DFT results

elemental ruthenium (P6_3/mmc), Al_Ru + N_i defect complex, separated by 3.36 Å, 3 host atoms adjacent to both, 6 Ru around N, 96-site supercell by r2SCAN meta-GGA → shortest N-Ru distance 1.99 Å